Calculated properties

rev-vdW-DF2 gives atomic H adsorbed on Ir(211) precovered with 3.7 B per nm² (1.09 nm² cell) a nearest-neighbour H_ads–Ir_surf distance of 1.79 Å.